{"compound": "La2LuAlO6", "space_group": "C2/m, no. 12", "method": "MACE-MPA-0+D3(BJ) (machine-learned potential)", "formation enthalpy [eV atom⁻¹]": -3.66}
{"compound": "ordered ZrSe1.5Te0.5", "space_group": "P-3m1, no. 164", "method": "DFT-PBEsol", "remark": "doubtful: it includes the strain energy of another functional's geometry", "formation enthalpy [eV atom⁻¹]": -1.23}
{"compound": "WMoS6", "space_group": "P4mm", "method": "rSCAN", "remark": "doubtful: it includes the strain energy of another functional's geometry", "formation enthalpy [eV atom⁻¹]": -0.14}
{"compound": "MgTi2P2Cl2", "space_group": "Cm, no. 8", "method": "DFT-r2SCAN", "remark": "doubtful: it includes the strain energy of another functional's geometry", "formation enthalpy [eV atom⁻¹]": -1.12}
{"compound": "Cd2PI", "system": "atomically thin sheet", "method": "PBE+D3(BJ)", "remark": "doubtful: it includes the strain energy of another functional's geometry", "formation enthalpy [eV atom⁻¹]": -0.20}
{"compound": "PtSeTe", "space_group": "P3m1, no. 156", "method": "rSCAN", "remark": "doubtful: it includes the strain energy of another functional's geometry", "formation enthalpy [eV atom⁻¹]": -0.40}
{"compound": "AlFeO3", "space_group": "R3c, no. 161", "method": "DFT-PBEsol", "remark": "not the ground state", "formation enthalpy [eV atom⁻¹]": -2.11}
{"compound": "In4Ga2As3Sb3", "space_group": "P3m1, no. 156", "method": "DFT-PBEsol", "formation enthalpy [eV atom⁻¹]": -0.09}
{"compound": "Cs4WTeO6", "space_group": "P3, no. 143", "method": "DFT (LDA)", "formation enthalpy [eV atom⁻¹]": -1.88}
{"compound": "Ti5NbN6", "space_group": "P-3m1, no. 164", "method": "DFT-r2SCAN", "formation enthalpy [eV atom⁻¹]": -1.84}
{"compound": "ZrTa2Ge2Si4", "space_group": "C2", "method": "DFT-r2SCAN", "remark": "doubtful: it includes the strain energy of another functional's geometry", "formation enthalpy [eV atom⁻¹]": -0.40}
{"compound": "Cs2TlNiF6", "space_group": "Fm-3m", "method": "DFT-PBE", "formation enthalpy [eV atom⁻¹]": -2.20}
{"compound": "Cs2SnCdCl6", "space_group": "P4/mmm", "method": "DFT-PBEsol", "formation enthalpy [eV atom⁻¹]": -1.50}
{"compound": "CoCu", "space_group": "Pm-3m", "method": "vdW-DF-C09", "remark": "doubtful: it includes the strain energy of another functional's geometry", "formation enthalpy [eV atom⁻¹]": 0.27}
{"compound": "Na2Be2AsSb", "space_group": "P-6m2, no. 187", "method": "DFT-PBEsol", "formation enthalpy [eV atom⁻¹]": -0.23}
{"compound": "PdPtCu6", "space_group": "Fm-3m, no. 225", "method": "RPBE", "formation enthalpy [eV atom⁻¹]": -0.13}
{"compound": "ordered Ta0.5Nb0.5N", "space_group": "C2, no. 5", "method": "DFT-PBEsol", "formation enthalpy [eV atom⁻¹]": -1.57}
{"compound": "ilmenite NaSbO3", "space_group": "R-3", "method": "MACE-MPA-0 (machine-learned potential)", "formation enthalpy [eV atom⁻¹]": -1.80}
{"compound": "YInN2", "space_group": "C2/m, no. 12", "method": "PET-OMAD-S (machine-learned potential)", "formation enthalpy [eV atom⁻¹]": -0.85}
{"compound": "CdSc2O4", "space_group": "Fd-3m, no. 227", "method": "PW91", "formation enthalpy [eV atom⁻¹]": -2.90}
{"compound": "TiTaC2", "space_group": "P4/mmm, no. 123", "method": "DFT (LDA)", "formation enthalpy [eV atom⁻¹]": -0.85}
{"compound": "MnNi2", "space_group": "P-3m1, no. 164", "method": "PET-OMat-S (machine-learned potential)", "formation enthalpy [eV atom⁻¹]": 0.02}
{"compound": "PdAuSn2", "space_group": "P-3m1, no. 164", "method": "BLYP", "formation enthalpy [eV atom⁻¹]": -0.29}
{"compound": "Li6CoSn2", "space_group": "P-62m, no. 189", "method": "DFT (LDA)", "remark": "doubtful: it includes the strain energy of another functional's geometry", "formation enthalpy [eV atom⁻¹]": -0.06}
{"compound": "FeCoB2", "space_group": "P21/m, no. 11", "method": "DFT-PBEsol", "formation enthalpy [eV atom⁻¹]": -0.43}
{"compound": "AuSn3", "space_group": "Fm-3m, no. 225", "method": "DFT-PBE", "formation enthalpy [eV atom⁻¹]": 0.06}
{"compound": "Fe2Pb2O7", "space_group": "Ima2, no. 46", "method": "PBE+U", "formation enthalpy [eV atom⁻¹]": -1.35}
{"compound": "Ga2NP", "space_group": "R3m, no. 160", "method": "MACE-MPA-0+D3(BJ) (machine-learned potential)", "formation enthalpy [eV atom⁻¹]": -0.29}
{"compound": "HfSSe", "space_group": "P-3m1, no. 164", "system": "P-3m1 chemical order, 12% hetero-pairs", "method": "DFT-r2SCAN", "remark": "doubtful: it includes the strain energy of another functional's geometry", "formation enthalpy [eV atom⁻¹]": -1.69}
{"compound": "LiPt7", "space_group": "Fm-3m, no. 225", "method": "DFT-PBEsol", "formation enthalpy [eV atom⁻¹]": -0.24}
{"compound": "Y6ScGaN8", "space_group": "C2/m, no. 12", "method": "DFT-PBEsol", "formation enthalpy [eV atom⁻¹]": -1.63}
{"compound": "Pb2TiHfO6", "space_group": "P4/mmm, no. 123", "method": "DFT-r2SCAN", "formation enthalpy [eV atom⁻¹]": -2.68}